First-principles data

[HSE06, on the structure from r2SCAN, of the electrons alone, at long wavelengths] wolframite-type scandium tantalate in P2/c, #13: birefringence Δn calculated with HSE06 = 0.089, index of refraction calculated with HSE06 = 2.078
[HSE06, on the structure from r2SCAN, of the electrons alone, at long wavelengths] hafnium silicate in I4₁/amd, #141: birefringence Δn calculated with HSE06 = 0.053, index of refraction calculated with HSE06 = 1.881
[HSE06, on the structure from r2SCAN+rVV10, of the electrons alone, at long wavelengths] BaBS3 in P21/c: birefringence Δn calculated with HSE06 = 0.442, index of refraction calculated with HSE06 = 1.995
[HSE06, on the structure from r2SCAN+rVV10, of the electrons alone, at long wavelengths] BaSn₂O₃ in C2/c, #15: birefringence Δn calculated with HSE06 = 0.143, index of refraction calculated with HSE06 = 2.294
[HSE06, on the structure from r2SCAN+rVV10, of the electrons alone, at long wavelengths] Ga5As3Se3 in Pmm2: birefringence Δn calculated with HSE06 = 0.030, index of refraction calculated with HSE06 = 2.903
[HSE06, on the structure from r2SCAN, of the electrons alone, at long wavelengths] LiGdO₂ in Pnma, #62: birefringence Δn calculated with HSE06 = 0.112, index of refraction calculated with HSE06 = 1.875
[HSE06, on the structure from r2SCAN, of the electrons alone, at long wavelengths] SnAs₄O₁₂ in Pbcn, #60: birefringence Δn calculated with HSE06 = 0.042, index of refraction calculated with HSE06 = 1.620
[HSE06, on the structure from r2SCAN, of the electrons alone, at long wavelengths] La₂GaN₃ in C2/c, #15: birefringence Δn calculated with HSE06 = 0.137, index of refraction calculated with HSE06 = 2.655